Computed values

cubic Co₂WAl (Fm3̄m) was studied in r²SCAN, where its magnetic energy difference ΔE = E_other − E_FM (lowest-energy other order) equals 101 meV per magnetic atom. Within r2SCAN+U, rhombohedral FeInO₃ (R3m) is found to have a magnetic energy difference ΔE = E_other − E_FM (lowest-energy other order) of -198 meV per magnetic atom. monoclinic CsRu(PO₄)₂ (C2/m) was studied in r²SCAN, where its magnetic energy difference ΔE = E_other − E_FM (lowest-energy other order) equals -66 meV per magnetic atom. Within r2SCAN+U, triclinic Li₄Fe₅(PO₄)₆ (P1̄) is found to have a magnetic energy difference ΔE = E_other − E_FM (lowest-energy other order) of -13.7 meV per magnetic atom. orthorhombic RbMn₂P₂H (Cmcm) was studied in r²SCAN, where its magnetic energy difference ΔE = E_other − E_FM (lowest-energy other order) equals -524 meV per magnetic atom. monoclinic LiCrH₂ (C2/m) was studied in r²SCAN, where its magnetic energy difference ΔE = E_other − E_FM (lowest-energy other order) equals -360 meV per magnetic atom. Within GGA-PBE, hexagonal Fe₆Si₂P (P6̄2m) is found to have a magnetic energy difference ΔE = E_other − E_FM (lowest-energy other order) of 79 meV per magnetic atom.